{"formula": "NiAl12", "sg": "Im-3, no. 204", "case": "(001) slab, 3.7 Å thin film", "xc": "MGGAC", "theoretical electronic band gap [eV]": 0.0}
{"formula": "Y2Ir3PtSi4", "sg": "P-4m2, no. 115", "xc": "HSEsol", "mean density of states in a window of roughly ±0.4 eV centred on E_F [states/eV per atom]": 0.329}
{"formula": "Ni2CuIn2", "sg": "P3m1", "case": "(11-20) surface, 6.3 Å film", "xc": "HSE06", "mean density of states in a window of roughly ±0.2 eV centred on E_F [states/eV per atom]": 0.449}
{"formula": "argyrodite Li6PO5Cl", "case": "neutral Cl interstitial, 52-atom supercell, referenced to the pure elements", "xc": "LDA", "remark": "doubtful: it includes the strain energy of another functional's geometry", "defect formation energy [eV]": 5.4}
{"formula": "rock-salt indium phosphide", "sg": "Fm-3m, no. 225", "case": "Y at the In position, sublattice concentration 1/16", "xc": "r2SCAN", "remark": "doubtful", "substitution energy E_sub [eV]": -3.0}
{"formula": "TaTiNb4Ge4", "sg": "P4/m", "xc": "PET-OMAD-S (machine-learned potential)", "transverse wave speed c_T in a polycrystalline solid [km s⁻¹]": 3.125, "θ_D from elastic constants [K]": 409.4}
{"formula": "Zr3Cr2N5", "sg": "C2/m, no. 12", "xc": "PBEsol+DMFT", "max. long-lived d moment (PM state) [μB]": 1.948, "max. instantaneous d moment [μB]": 2.477}
{"formula": "calcium zirconate", "sg": "R3c, no. 161", "case": "(11-20) slab, 5.6 Å thin film", "xc": "r2SCAN", "ionization potential [eV]": 5.9}
{"formula": "Pd6AgBi", "sg": "P4/mmm, no. 123", "case": "neutral Ag interstitial, 32-atom supercell, referenced to the pure elements", "xc": "PET-OMat-S (machine-learned potential)", "defect formation energy [eV]": 3.5}
{"formula": "Fe3CoPt4", "sg": "P4/mmm, no. 123", "xc": "PBEsol", "mean density of states in a window of roughly ±0.2 eV centred on E_F [states/eV per atom]": 0.778, "degree of spin polarisation around E_F [%]": -46.36, "VRH shear modulus G [GPa]": 113.2, "polycrystalline Young's modulus (Hill) [GPa]": 293.2, "elastic modulus C11 [GPa]": 456.4, "elastic modulus C12 [GPa]": 89.74}
{"formula": "Ca2IrZn6", "sg": "P-3m1, no. 164", "case": "(10-10) slab, 9.6 Å thin film", "xc": "r2SCAN", "WF [eV]": 2.9}
{"formula": "Rh4SiP", "sg": "R-3m, no. 166", "case": "Se at the P position, sublattice concentration 1/4", "xc": "HISS", "mean density of states in a window of roughly ±0.4 eV centred on E_F [states/eV per atom]": 0.304}
{"formula": "Nb4W5Mo", "sg": "P4/mmm, no. 123", "case": "(110) slab, 9.0 Å thin film", "xc": "optPBE-vdW", "remark": "doubtful: it includes the strain energy of another functional's geometry", "surface energy σ [J/m2]": 2.9}
{"formula": "Ca3MoO6", "sg": "R-3, no. 148", "xc": "r2SCAN", "cell volume per atom [Å3/atom]": 14}
{"formula": "HfPt8", "sg": "I4/mmm, no. 139", "xc": "PBEsol", "elastic modulus C33 [GPa]": 361.3, "elastic modulus C44 [GPa]": 121.8, "Poisson's ratio (Voigt–Reuss–Hill average)": 0.340, "polycrystalline P-wave velocity [km s⁻¹]": 4.381, "transverse wave speed c_T in a polycrystalline solid [km s⁻¹]": 2.157, "θ_D from elastic constants [K]": 290.0}
{"formula": "Ni12Sn3Bi", "sg": "P4/mmm, no. 123", "xc": "optB86b-vdW", "mean density of states in a window of roughly ±0.4 eV centred on E_F [states/eV per atom]": 0.658}